Cr3 Li3 O8 V1 [C2/m] was studied in r2SCAN+U, where its net moment equals 0.13 μB per atom.